First-principles data

1. (0 0 1)-oriented AgIn4 surface (I4/m, No. 87), 4.9 Å slab: HISS (remark: doubtful) density of states within about 0.2 eV of the Fermi energy 0.587 states/eV per atom
2. (10-10)-oriented CLa3Sb surface (P6_3/mmc, No. 194), 18.1 Å slab: DFT-HSE06 density of states within about 0.2 eV of the Fermi energy 0.841 states/eV per atom
3. (0 1 0)-oriented CuSnZr surface (Pnma, No. 62), 8.6 Å slab: DFT (LDA) density of states within about 0.2 eV of the Fermi energy 0.661 states/eV per atom
4. (1 0 0)-oriented In2LaNi9 surface (P4/mbm, No. 127), 4.1 Å slab: DFT-r2SCAN density of states within about 0.2 eV of the Fermi energy 0.878 states/eV per atom, spin polarization near EF -58.06 %, max. atomic spin moment ms 0.630 Bohr magnetons
5. (11-20)-oriented C4VWZr2 surface (R3m, No. 160), 6.3 Å slab: DFT-PBEsol density of states within about 0.2 eV of the Fermi energy 0.452 states/eV per atom
6. (1 1 0)-oriented GeRh2Zn surface (P4/mmm, No. 123), 6.4 Å slab: BEEF-vdW density of states within about 0.2 eV of the Fermi energy 0.491 states/eV per atom
7. (0 1 0)-oriented CoSi2Zr2 surface (C2/m, No. 12), 5.8 Å slab: DFT-PBEsol density of states within about 0.2 eV of the Fermi energy 0.979 states/eV per atom
8. F6RhSr (R-3m, No. 166): DFT-PBEsol density of states within about 0.2 eV of the Fermi energy 0.834 states/eV per atom, spin polarization near EF -96.92 %, max. atomic spin moment ms 0.572 Bohr magnetons
9. In2Ni2Sr, (001)-cut slab, approximately 10 Å thick, indexed in the unit cell of the ordered structure: BLYP density of states within about 0.2 eV of the Fermi energy 0.725 states/eV per atom
10. Ta2Mo2C3 (C2/m), (010) surface, 7.7 Å film: r2SCAN+D3(BJ) density of states within about 0.2 eV of the Fermi energy 0.481 states/eV per atom
11. W2Al (P-3m1), (11-20) surface, 8.9 Å film: DFT-PBEsol density of states within about 0.2 eV of the Fermi energy 0.718 states/eV per atom
12. Co2PdNi2 (I4/mmm), (110) surface, 3.6 Å film: DFT-PBEsol density of states within about 0.2 eV of the Fermi energy 1.513 states/eV per atom, spin polarization near EF -79.94 %, max. atomic spin moment ms 1.965 Bohr magnetons
13. (11-20)-oriented GaN2PZr4 surface (P-6m2, No. 187), 5.0 Å slab: DFT-r2SCAN density of states within about 0.2 eV of the Fermi energy 0.402 states/eV per atom
14. MoTa3W2, (100)-cut slab, ca. 8 Å thick, in the ordered crystal's own setting, outermost W sites occupied by Co: DFT-HSE06 density of states within about 0.2 eV of the Fermi energy 0.516 states/eV per atom, spin polarization near EF -10.49 %, max. atomic spin moment ms 1.938 Bohr magnetons
15. (10-11)-oriented PdPt2Sb2 surface (R-3m, No. 166), 10.3 Å slab: DFT-HSE06 (remark: doubtful) density of states within about 0.2 eV of the Fermi energy 0.304 states/eV per atom
16. Ni2AuCu8 (C2/m), (001) surface, 11.0 Å film: DFT-HSE06 density of states within about 0.2 eV of the Fermi energy 0.284 states/eV per atom